Relaxed structures from a DFT study of interstitial H near the interface of Al2SiO5 on GaN(0001)

They can include metastable forms and reference structures, such as a clean host or a free molecule. Learned potentials proposed many of the starting structures, and made any amorphous part.

A periodic cell (Al30Ga75H5N75O76Si15, net moment 1 μB), relaxed in HSE06:
276
Lattice="11.4785 0 0 -0.4415 11.47 0 0.5053 -0.5656 23.5528" pbc="T T T"
N 3.578 0.927 0.04
N 0.46 1.664 0.069
N 2.687 3.965 0.098
N 8.065 5.553 0.09
N 10.275 7.849 0.082
N 7.225 8.604 0.065
N 0.986 10.139 0.053
N 9.371 10.871 0.087
Ga 8.45 0.727 0.5
Ga 5.376 1.495 0.501
Ga 3.628 7.537 0.543
Ga 7.564 3.732 0.551
Ga 4.499 4.516 0.588
Ga 1.411 5.3 0.638
Ga 9.865 6.007 0.624
Ga 6.683 6.823 0.637
Ga 5.838 9.835 0.571
Ga 2.809 10.559 0.601
Ga 2.234 2.194 0.697
Ga 10.676 3.004 0.651
Ga 0.58 8.333 0.667
Ga 8.927 9.083 0.734
Ga -0.342 11.381 0.725
N 8.463 0.69 2.483
N 5.39 1.447 2.482
N 7.591 3.74 2.519
N 3.61 7.564 2.539
N 5.839 9.883 2.535
N 2.285 2.193 2.62
N 10.682 2.981 2.596
N 4.503 4.499 2.558
N 1.421 5.297 2.588
N 9.819 6.04 2.579
N 6.715 6.81 2.591
N 0.556 8.335 2.598
N 8.939 9.101 2.648
N 2.751 10.62 2.561
N -0.353 11.38 2.641
Ga 6.708 0.189 3.172
Ga 3.638 0.927 3.199
Ga 8.903 2.469 3.177
Ga 5.827 3.23 3.164
Ga 2.744 3.999 3.198
Ga 11.136 4.768 3.217
Ga 8.038 5.525 3.186
Ga 4.938 6.289 3.176
Ga 1.879 7.064 3.237
Ga 10.268 7.818 3.236
Ga 7.148 8.594 3.209
Ga 4.073 9.342 3.181
Ga 0.997 10.118 3.241
Ga 9.343 10.9 3.229
Ga 0.521 1.703 3.253
N 6.715 0.185 5.133
N 8.918 2.465 5.133
N 5.829 3.232 5.124
N 8.043 5.526 5.143
N 4.941 6.292 5.134
N 4.067 9.353 5.144
N 3.627 0.933 5.157
N 0.533 1.698 5.197
N 2.739 3.991 5.156
N 11.139 4.761 5.162
N 1.865 7.065 5.182
N 10.263 7.831 5.182
N 7.151 8.596 5.161
N 0.984 10.124 5.187
N 9.359 10.894 5.173
Ga 11.568 -0.087 5.829
Ga 8.477 0.693 5.794
Ga 5.388 1.458 5.778
Ga 2.307 2.211 5.81
Ga 10.682 2.979 5.787
Ga 7.593 3.738 5.766
Ga 4.506 4.511 5.771
Ga 1.428 5.273 5.793
Ga 9.813 6.038 5.776
Ga 6.703 6.802 5.767
Ga 3.639 7.57 5.796
Ga 0.551 8.344 5.826
Ga 8.919 9.102 5.795
Ga 5.824 9.869 5.788
Ga 2.752 10.621 5.819
N 8.492 0.691 7.743
N 5.378 1.465 7.726
N 10.692 2.979 7.736
N 7.596 3.735 7.719
N 4.499 4.513 7.723
N 1.432 5.276 7.74
N 9.826 6.041 7.718
N 6.7 6.8 7.717
N 3.642 7.567 7.74
N 8.925 9.097 7.748
N 5.82 9.873 7.742
N 11.562 -0.092 7.793
N 2.301 2.206 7.779
N 0.564 8.361 7.778
N 2.744 10.619 7.783
Ga 6.711 0.199 8.343
Ga 8.047 5.536 8.304
Ga 3.637 0.926 8.407
Ga 0.519 1.7 8.389
Ga 8.931 2.477 8.371
Ga 5.818 3.251 8.36
Ga 2.749 4.007 8.388
Ga 11.148 4.762 8.352
Ga 4.941 6.283 8.396
Ga 1.885 7.06 8.382
Ga 10.269 7.827 8.357
Ga 7.148 8.583 8.356
Ga 4.065 9.331 8.425
Ga 9.344 10.871 8.421
Ga 0.986 10.142 8.466
N 8.07 5.549 10.229
N 6.707 0.23 10.266
N 8.947 2.495 10.332
N 5.812 3.269 10.308
N 11.164 4.758 10.302
N 1.892 7.056 10.313
N 10.304 7.815 10.293
N 7.136 8.571 10.295
N 3.638 0.92 10.377
N 0.501 1.697 10.354
N 2.737 4.008 10.357
N 4.936 6.26 10.354
N 4.065 9.302 10.378
N 9.306 10.861 10.402
N 0.975 10.177 10.478
Ga 9.828 6.042 10.844
Ga 5.402 1.471 10.936
Ga 2.285 2.208 10.882
Ga 7.596 3.797 10.851
Ga 1.427 5.304 10.95
Ga 6.715 6.779 10.883
Ga 0.579 8.327 10.93
Ga 5.84 9.887 10.893
Ga 11.483 -0.058 11.041
Ga 8.436 0.719 10.956
Ga 10.698 3.01 10.972
Ga 4.495 4.51 11.039
Ga 8.904 9.019 10.993
Ga 3.633 7.522 11.101
Ga 2.81 10.597 11.108
H 9.007 8.641 12.475
O 6.003 10.348 12.604
O 2.236 2.092 12.743
O 7.574 3.833 12.7
O 9.792 5.674 12.689
O 6.847 6.407 12.669
O 0.969 8.2 12.733
O 8.345 1.092 12.824
O 5.457 1.827 12.797
O 11.087 0.387 12.894
O 11.107 3.166 12.877
O 4.157 4.164 12.913
O 1.179 5.459 12.851
O 3.565 7.07 12.877
O 3.29 10.475 12.879
Al 7.114 2.268 13.413
Al 0.616 1.786 13.511
Al 11.135 4.839 13.482
Al 8.197 5.435 13.497
Al 3.865 2.245 13.597
Al 2.159 6.646 13.778
Al 9.506 0.195 13.873
O 8.148 10.102 13.987
Si 6.463 10.082 14.085
Si 0.56 8.821 14.164
Al 6.364 7.048 14.269
Si 4.283 4.769 14.442
O 10.5 8.888 14.44
Si 2.87 10.81 14.38
O 1.346 10.194 14.455
O 8.136 7.044 14.602
O 5.956 8.653 14.609
O 3.456 0.91 14.655
O 5.561 5.611 14.831
Al 8.845 8.642 14.827
O 8.764 4.495 14.875
O 1.164 7.533 15.046
O 7.135 2.406 15.086
O 4.111 3.254 15.128
O 2.952 5.505 15.096
O 6.496 -0.286 15.159
O 0.789 1.737 15.182
O 11.19 5.266 15.257
O 9.722 0.769 15.449
O 3.568 10.298 15.836
Si 9.768 4.775 16.03
Al 0.111 6.774 16.403
O 8.61 9.252 16.391
Al 5.634 -0.384 16.644
Al 1.112 0.9 16.591
Si 6.709 2.442 16.582
Al 3.707 2.392 16.729
O 5.35 1.513 16.837
O 10.1 3.396 16.866
O 0.81 10.649 16.89
Al 9.507 1.344 17.006
O 1.728 3.544 16.985
Al 2.761 5.04 16.964
O 9.702 6.128 16.959
O 6.606 3.887 17.231
O 2.736 1.022 17.313
O 11.172 8.228 17.274
O 1.463 6.212 17.409
Al 2.675 10.664 17.384
O 7.805 1.623 17.544
Al 11.687 3.273 17.725
O 4.007 3.882 17.73
O 3.891 6.608 17.7
O 6.71 6.776 17.755
Si 8.156 9.703 17.814
O 6.545 10.135 17.765
O 11.309 1.411 17.885
Si 0.41 9.456 17.929
O 9.384 -0.28 18.215
Al 8.435 6.733 18.23
O 2.031 9.065 18.169
O 4.229 10.806 18.206
Al 2.419 7.337 18.449
Si 5.316 6.893 18.532
Al 5.553 4.08 18.598
O 8.463 8.447 18.797
Al 10.761 0.149 19.248
O 11.302 4.115 19.191
Al 5.45 10.055 19.216
O 11.249 10.191 19.181
O 8.808 5.305 19.277
H 10.93 7.011 19.317
O 4.966 8.303 19.274
Al 7.534 1.73 19.403
O 9.156 2.55 19.489
O 6.186 2.813 19.646
O 5.365 5.58 19.557
Si 9.748 4.098 19.684
O 7.104 0.074 19.978
O 2.068 6.962 20.051
O 10.682 0.901 20.899
O 5.344 10.019 21.078
O 1.729 -0.373 21.312
O 1.409 2.57 21.326
O 10.114 3.829 21.311
O 2.316 4.726 21.321
O 9.377 7.288 21.342
O 7.648 1.977 21.355
O 4.598 2.617 21.424
O 6.338 7.49 21.362
O 2.913 9.042 21.377
O 8.026 9.834 21.357
Al 9.426 2.147 21.531
Si 6.227 2.934 21.523
O 6.675 4.477 21.509
Al 5.648 5.872 21.52
O 0.31 6.04 21.51
Si 2.394 6.357 21.504
O 4.033 6.681 21.515
Al 4.594 8.436 21.544
O 0.216 8.657 21.475
Si 6.749 10.79 21.484
Al 0.456 4.234 21.592
Al 7.914 8.124 21.725
Al 0.821 0.993 21.767
Al 3.041 3.209 21.806
Si 1.508 9.594 21.832
Si 10.868 7.32 21.881
H 4.032 0.363 22.574
H 8.533 5.003 22.624
H 9.882 10.224 22.623
N 7.17 -0.344 23.256
N 9.459 1.932 23.43
N 6.305 2.691 23.426
N 2.308 6.525 23.383
N 11.683 4.173 23.529
N 5.463 5.717 23.542
N 4.62 8.742 23.505

A periodic cell (Al30Ga75H5N75O76Si15, charge -1), relaxed in HSE06:
276
Lattice="11.4785 0 0 -0.4415 11.47 0 0.5053 -0.5656 23.5528" pbc="T T T"
N 0.544 1.663 0.018
N 5.032 6.278 0.003
N 10.341 7.839 0.031
N 1.087 10.151 0.037
N 3.647 0.936 0.068
N 2.736 3.984 0.127
N 8.114 5.533 0.085
N 9.432 10.859 0.099
N 7.229 8.591 0.25
Ga 7.612 3.711 0.536
Ga 5.93 9.864 0.543
Ga 8.48 0.676 0.552
Ga 5.447 1.477 0.564
Ga 10.711 2.977 0.588
Ga 4.544 4.532 0.629
Ga 1.446 5.307 0.634
Ga 9.906 6.017 0.593
Ga 3.735 7.567 0.572
Ga 0.624 8.357 0.632
Ga 2.898 10.563 0.612
Ga 2.29 2.198 0.702
Ga 6.76 6.845 0.657
Ga 8.945 9.057 0.656
Ga -0.278 11.385 0.686
N 8.504 0.679 2.525
N 5.428 1.457 2.532
N 7.631 3.733 2.518
N 2.326 2.202 2.627
N 10.721 2.978 2.559
N 4.536 4.51 2.589
N 1.456 5.308 2.585
N 9.857 6.043 2.562
N 6.75 6.78 2.631
N 3.658 7.572 2.552
N 0.603 8.34 2.572
N 9.009 9.104 2.629
N 5.859 9.911 2.568
N 2.797 10.627 2.572
N -0.302 11.389 2.615
Ga 7.194 8.606 3.127
Ga 6.744 0.187 3.201
Ga 3.674 0.934 3.213
Ga 0.555 1.707 3.233
Ga 8.946 2.465 3.163
Ga 5.868 3.241 3.177
Ga 2.774 4.007 3.2
Ga 11.166 4.767 3.19
Ga 8.082 5.518 3.182
Ga 4.981 6.296 3.198
Ga 1.917 7.076 3.225
Ga 10.308 7.824 3.211
Ga 4.123 9.355 3.195
Ga 1.037 10.123 3.22
Ga 9.395 10.887 3.211
N 8.949 2.476 5.128
N 5.854 3.244 5.141
N 11.167 4.766 5.147
N 8.075 5.529 5.147
N 7.18 8.607 5.13
N 6.741 0.198 5.162
N 3.651 0.945 5.173
N 0.561 1.709 5.187
N 2.763 4.001 5.161
N 4.961 6.303 5.155
N 1.892 7.075 5.174
N 10.298 7.836 5.169
N 4.09 9.361 5.163
N 1.013 10.133 5.175
N 9.394 10.906 5.166
Ga 6.735 6.821 5.74
Ga 11.598 -0.078 5.812
Ga 8.508 0.702 5.783
Ga 5.413 1.467 5.787
Ga 2.329 2.224 5.809
Ga 10.708 2.988 5.774
Ga 7.622 3.745 5.762
Ga 4.528 4.523 5.776
Ga 1.451 5.286 5.781
Ga 9.843 6.048 5.759
Ga 3.659 7.581 5.803
Ga 0.578 8.355 5.812
Ga 8.942 9.11 5.756
Ga 5.859 9.871 5.778
Ga 2.776 10.63 5.818
N 8.502 0.709 7.737
N 5.392 1.476 7.74
N 10.705 2.992 7.729
N 7.609 3.745 7.719
N 4.507 4.527 7.732
N 1.446 5.295 7.732
N 9.843 6.057 7.708
N 6.712 6.817 7.702
N 8.938 9.12 7.716
N 5.837 9.883 7.744
N 11.583 -0.076 7.779
N 2.316 2.225 7.786
N 3.646 7.579 7.755
N 0.581 8.377 7.769
N 2.759 10.633 7.785
Ga 6.728 0.207 8.344
Ga 11.165 4.776 8.334
Ga 8.056 5.552 8.276
Ga 10.277 7.857 8.325
Ga 7.173 8.597 8.338
Ga 3.648 0.937 8.408
Ga 0.532 1.713 8.381
Ga 8.945 2.489 8.366
Ga 5.829 3.266 8.354
Ga 2.754 4.029 8.396
Ga 4.955 6.299 8.387
Ga 1.887 7.073 8.393
Ga 4.08 9.346 8.421
Ga 9.359 10.891 8.391
Ga 1 10.157 8.457
N 8.065 5.569 10.202
N 6.711 0.238 10.282
N 0.505 1.716 10.346
N 8.947 2.512 10.334
N 5.81 3.289 10.304
N 11.166 4.778 10.279
N 1.869 7.074 10.334
N 10.289 7.863 10.259
N 7.161 8.586 10.28
N 3.641 0.929 10.383
N 2.725 4.037 10.373
N 4.938 6.28 10.352
N 4.072 9.318 10.381
N 9.31 10.903 10.357
N 0.978 10.199 10.468
Ga 7.597 3.82 10.826
Ga 9.833 6.082 10.768
Ga 5.404 1.491 10.921
Ga 2.288 2.225 10.874
Ga 6.721 6.804 10.861
Ga 0.552 8.359 10.926
Ga 5.854 9.887 10.886
Ga 11.478 -0.041 11.022
Ga 8.445 0.735 10.956
Ga 10.705 3.036 10.958
Ga 4.49 4.529 11.036
Ga 1.399 5.323 11.002
Ga 8.916 9.072 10.983
Ga 3.623 7.538 11.086
Ga 2.809 10.604 11.117
H 9.102 8.937 12.499
O 9.794 5.816 12.594
O 6.121 10.184 12.615
O 2.239 2.085 12.729
O 7.57 3.867 12.679
O 6.859 6.459 12.658
O 0.817 8.274 12.744
O 5.461 1.843 12.782
O 11.122 3.191 12.842
O 11.048 0.379 12.877
O 8.318 1.058 12.852
O 4.142 4.176 12.917
O 1.089 5.485 12.912
O 3.522 7.068 12.855
O 3.241 10.389 12.902
Al 7.111 2.29 13.396
Al 8.238 5.481 13.419
Al 0.599 1.789 13.474
Al 10.974 4.858 13.534
Al 3.862 2.244 13.591
Al 2.157 6.627 13.79
Al 9.483 0.146 13.899
Si 0.51 8.87 14.196
Si 6.431 10.037 14.15
O 8.126 10.043 14.237
Al 6.361 7.033 14.278
Si 2.813 10.804 14.388
O 9.248 4.434 14.516
Si 4.272 4.76 14.451
O 1.238 10.287 14.468
O 3.513 0.887 14.621
O 8.127 6.98 14.638
O 5.939 8.615 14.721
O 10.488 8.785 14.671
O 5.567 5.585 14.822
O 1.312 7.65 15.048
O 6.319 -0.254 15.069
O 0.848 1.666 15.122
O 7.08 2.611 15.05
O 4.068 3.257 15.133
O 2.97 5.537 15.128
Al 8.816 8.565 15.089
O 11.255 5.439 15.379
O 9.717 0.713 15.466
O 3.435 10.261 15.86
Si 9.833 4.733 15.968
Al 0.36 6.849 16.354
Al 1.002 0.773 16.541
Al 5.472 -0.336 16.598
Si 6.667 2.527 16.552
Al 3.55 2.414 16.736
O 10.158 3.358 16.74
O 8.569 8.994 16.741
O 5.316 1.583 16.843
O 1.799 3.543 16.928
O 9.238 5.858 16.892
Al 9.608 1.311 17.043
Al 2.801 5.059 17.009
O 0.663 10.544 17.024
O 2.657 0.951 17.237
O 6.575 3.968 17.27
O 7.842 1.748 17.431
O 11.13 8.046 17.361
O 1.51 6.197 17.494
Al 2.55 10.6 17.454
Al 0.249 3.18 17.628
O 6.378 10.257 17.55
O 11.326 1.446 17.696
O 3.988 3.879 17.774
O 3.858 6.644 17.824
O 6.627 6.788 17.839
Si 7.944 9.899 17.857
Si 0.224 9.351 18.057
O 9.294 -0.195 18.196
Al 8.127 5.951 18.195
O 4.119 10.761 18.219
O 1.878 9.029 18.332
Al 2.374 7.335 18.592
Al 5.502 4.048 18.657
Si 5.262 6.904 18.66
O 11.242 3.902 19.14
Al 7.444 1.702 19.204
Al 5.478 10.128 19.202
O 8.606 4.654 19.268
H 8.754 7.009 19.255
O 10.866 9.903 19.282
O 4.989 8.345 19.382
O 7.855 9.283 19.358
O 5.365 5.541 19.619
O 6.82 0.166 19.723
O 9.112 2.142 19.653
O 6.209 2.822 19.672
Si 9.757 3.691 19.747
Al 10.127 -0.422 19.832
O 2.109 6.939 20.206
Al 8.067 7.916 20.427
O 10.936 0.796 20.908
O 5.705 10.039 21.134
O 8.872 -0.28 21.169
O 6.611 7.391 21.218
O 1.912 -0.405 21.258
O 1.482 2.615 21.312
O 10.142 3.487 21.337
O 11.313 5.905 21.311
Si 7.233 -0.174 21.424
O 4.569 2.611 21.424
O 2.328 4.8 21.404
O 9.494 7.943 21.353
O 3.134 9.103 21.364
O 7.377 1.625 21.486
Al 9.456 1.693 21.535
O 6.746 4.371 21.547
O 4.245 6.731 21.537
O 0.502 8.534 21.468
Al 4.812 8.517 21.543
Si 6.183 2.863 21.587
Al 0.39 4.226 21.588
Al 5.83 5.849 21.588
Si 2.656 6.386 21.594
Al 1.003 0.98 21.682
Al 3.046 3.261 21.845
Si 10.9 7.364 21.821
Si 1.696 9.582 21.817
H 4.103 0.378 22.603
H 8.569 4.965 22.621
H 9.911 10.247 22.637
N 7.23 -0.345 23.309
N 9.467 1.858 23.445
N 2.393 6.548 23.382
N 6.311 2.69 23.479
N 11.723 4.178 23.52
N 4.707 8.75 23.507

A periodic cell (Al30Ga75H4N75O76Si15), relaxed in r2SCAN:
275
Lattice="11.4785 0 0 -0.4415 11.47 0 0.5053 -0.5656 23.5528" pbc="T T T"
N 3.626 0.916 0.042
N 0.509 1.656 0.02
N 1.053 10.141 0.02
N 2.725 3.958 0.089
N 8.1 5.558 0.055
N 9.425 10.885 0.115
Ga 5.908 9.847 0.53
Ga 8.479 0.713 0.551
Ga 5.422 1.458 0.55
Ga 10.711 2.989 0.625
Ga 7.592 3.747 0.552
Ga 4.538 4.516 0.59
Ga 1.439 5.286 0.632
Ga 9.901 6.018 0.579
Ga 6.765 6.905 0.578
Ga 3.702 7.539 0.554
Ga 0.59 8.341 0.608
Ga 2.866 10.543 0.598
Ga 2.27 2.18 0.689
Ga 8.929 9.078 0.651
Ga -0.282 11.381 0.708
N 8.497 0.697 2.513
N 5.422 1.455 2.509
N 7.617 3.754 2.513
N 9.853 6.05 2.545
N 3.648 7.568 2.531
N 5.872 9.897 2.528
N 2.32 2.2 2.612
N 10.717 2.984 2.576
N 4.538 4.508 2.55
N 1.454 5.303 2.576
N 6.755 6.831 2.555
N 0.588 8.34 2.551
N 8.978 9.109 2.601
N 2.791 10.624 2.557
N -0.307 11.389 2.627
Ga 6.74 0.187 3.186
Ga 3.666 0.931 3.207
Ga 0.554 1.71 3.246
Ga 8.937 2.482 3.171
Ga 5.859 3.241 3.173
Ga 2.777 4.006 3.191
Ga 11.163 4.777 3.196
Ga 8.071 5.548 3.16
Ga 4.987 6.303 3.161
Ga 1.908 7.076 3.214
Ga 10.296 7.832 3.2
Ga 7.188 8.615 3.179
Ga 4.119 9.352 3.176
Ga 1.034 10.118 3.221
Ga 9.385 10.897 3.207
N 6.742 0.203 5.145
N 8.948 2.488 5.127
N 5.856 3.251 5.129
N 2.768 4.008 5.148
N 11.168 4.779 5.146
N 8.07 5.547 5.125
N 4.97 6.311 5.123
N 7.181 8.619 5.142
N 4.097 9.37 5.144
N 3.655 0.951 5.164
N 0.564 1.717 5.192
N 1.894 7.084 5.162
N 10.295 7.852 5.155
N 1.016 10.14 5.172
N 9.392 10.914 5.158
Ga 6.733 6.828 5.748
Ga 11.6 -0.071 5.816
Ga 8.508 0.712 5.786
Ga 5.416 1.474 5.786
Ga 2.336 2.232 5.813
Ga 10.71 2.998 5.779
Ga 7.622 3.76 5.758
Ga 4.532 4.533 5.768
Ga 1.457 5.295 5.779
Ga 9.842 6.062 5.754
Ga 3.665 7.589 5.79
Ga 0.581 8.363 5.81
Ga 8.948 9.124 5.771
Ga 5.855 9.886 5.789
Ga 2.78 10.637 5.817
N 8.512 0.722 7.739
N 5.404 1.489 7.737
N 10.714 3.003 7.732
N 7.619 3.76 7.714
N 4.518 4.541 7.723
N 1.46 5.308 7.727
N 9.851 6.074 7.701
N 6.72 6.834 7.701
N 3.658 7.596 7.743
N 8.947 9.136 7.723
N 5.845 9.901 7.75
N 11.589 -0.065 7.782
N 2.329 2.237 7.786
N 0.593 8.391 7.764
N 2.77 10.647 7.785
Ga 11.176 4.791 8.33
Ga 8.065 5.566 8.276
Ga 10.291 7.874 8.326
Ga 7.181 8.614 8.348
Ga 6.74 0.226 8.359
Ga 3.663 0.951 8.416
Ga 0.545 1.725 8.387
Ga 8.954 2.502 8.373
Ga 5.838 3.279 8.357
Ga 2.765 4.042 8.398
Ga 4.962 6.314 8.384
Ga 1.9 7.088 8.392
Ga 4.088 9.361 8.43
Ga 9.367 10.908 8.409
Ga 1.011 10.172 8.463
N 8.078 5.586 10.2
N 6.734 0.261 10.297
N 8.962 2.527 10.346
N 5.824 3.305 10.309
N 11.185 4.797 10.273
N 4.949 6.299 10.344
N 1.892 7.093 10.335
N 10.312 7.888 10.257
N 7.175 8.61 10.289
N 3.665 0.95 10.391
N 0.527 1.728 10.352
N 2.744 4.053 10.377
N 4.087 9.341 10.394
N 9.323 10.919 10.382
N 0.999 10.219 10.477
Ga 7.61 3.838 10.831
Ga 9.851 6.105 10.75
Ga 5.427 1.509 10.945
Ga 2.309 2.241 10.885
Ga 6.731 6.823 10.855
Ga 0.576 8.377 10.933
Ga 5.87 9.91 10.903
Ga 11.497 -0.026 11.039
Ga 8.464 0.756 10.994
Ga 10.726 3.053 10.955
Ga 4.509 4.552 11.038
Ga 1.419 5.342 10.999
Ga 8.934 9.083 10.999
Ga 3.647 7.558 11.091
Ga 2.827 10.631 11.133
H 9.112 8.903 12.505
O 9.82 5.865 12.575
O 6.849 6.466 12.647
O 6.118 10.26 12.629
O 2.281 2.088 12.747
O 7.575 3.896 12.686
O 5.5 1.864 12.818
O 11.175 3.214 12.828
O 0.896 8.316 12.752
O 11.079 0.394 12.903
O 8.361 1.097 12.907
O 4.174 4.206 12.92
O 1.119 5.526 12.91
O 3.578 7.099 12.868
O 3.28 10.486 12.926
Al 7.147 2.329 13.438
Al 8.264 5.511 13.398
Al 0.633 1.812 13.484
Al 10.998 4.889 13.506
Al 3.9 2.279 13.603
Al 2.186 6.677 13.784
Al 9.526 0.151 13.936
Si 0.556 8.923 14.2
Si 6.453 10.076 14.159
O 8.146 10.06 14.214
Al 6.371 7.067 14.261
O 9.313 4.418 14.441
Si 2.847 10.865 14.419
Si 4.3 4.801 14.453
O 1.271 10.349 14.49
O 8.149 7.009 14.595
O 10.524 8.837 14.647
O 3.551 0.954 14.701
O 5.946 8.65 14.717
O 5.601 5.614 14.858
O 6.369 -0.213 15.109
O 0.854 1.686 15.142
O 7.127 2.706 15.106
O 4.112 3.297 15.142
O 2.986 5.565 15.125
O 1.359 7.704 15.06
Al 8.852 8.584 15.056
O 11.252 5.505 15.367
O 9.77 0.623 15.548
Si 9.855 4.729 15.912
O 3.467 10.287 15.885
Al 0.404 6.876 16.341
Al 0.975 0.757 16.549
Al 5.499 -0.348 16.626
Si 6.724 2.51 16.6
Al 3.531 2.392 16.687
O 10.201 3.388 16.714
O 8.595 9.014 16.698
O 9.058 5.769 16.778
O 5.356 1.618 16.885
O 1.822 3.538 16.921
Al 2.822 5.06 17.008
O 0.639 10.531 17.039
Al 9.621 1.147 17.149
O 2.64 0.942 17.248
O 6.692 3.984 17.418
O 11.114 8.028 17.355
O 7.87 1.688 17.468
O 1.518 6.192 17.488
Al 2.548 10.607 17.477
Al 0.253 3.186 17.615
O 6.358 10.183 17.578
O 11.322 1.438 17.741
O 4.02 3.837 17.767
O 3.857 6.57 17.819
O 6.603 6.747 17.802
Al 7.787 5.476 17.87
Si 7.908 9.729 17.905
Si 0.219 9.323 18.062
O 9.234 -0.312 18.344
O 1.888 9.018 18.322
O 4.12 10.8 18.257
Si 5.259 6.871 18.648
Al 2.392 7.325 18.587
Al 5.44 3.956 18.758
O 11.261 3.974 19.113
Al 5.441 10.069 19.209
Al 7.525 1.618 19.263
O 8.636 4.891 19.288
O 4.9 8.305 19.34
O 7.783 8.921 19.287
O 10.883 9.852 19.317
O 9.132 2.295 19.613
O 5.381 5.504 19.63
O 6.25 2.722 19.701
Si 9.759 3.851 19.695
O 6.935 0.054 19.768
Al 9.613 10.82 19.952
O 2.072 6.935 20.192
Al 7.917 8.398 21.025
O 10.64 0.689 21.056
O 9.451 7.652 21.142
O 5.604 10 21.139
O 1.765 -0.418 21.226
O 8.302 10.353 21.226
O 1.396 2.552 21.288
O 10.124 3.63 21.313
O 2.319 4.727 21.35
O 11.453 5.905 21.339
O 6.447 7.466 21.276
O 3.071 9.116 21.346
O 7.567 1.539 21.447
O 4.571 2.588 21.383
Si 7.25 -0.334 21.459
O 6.743 4.347 21.516
O 4.175 6.671 21.522
Al 4.729 8.459 21.546
O 0.404 8.556 21.452
Al 9.43 1.967 21.572
Si 6.201 2.828 21.57
Al 0.42 4.216 21.579
Al 5.801 5.839 21.565
Si 2.588 6.326 21.57
Al 0.843 0.94 21.697
Al 3.012 3.179 21.81
Si 10.867 7.322 21.775
Si 1.623 9.577 21.795
H 4.087 0.35 22.574
H 8.577 4.982 22.587
H 9.921 10.285 22.652
N 7.221 -0.355 23.302
N 6.32 2.652 23.421
N 2.354 6.516 23.364
N 9.46 1.919 23.463
N 11.717 4.167 23.512
N 5.537 5.705 23.53
N 10.798 7.279 23.548
N 7.759 8.094 23.511
N 4.676 8.728 23.502
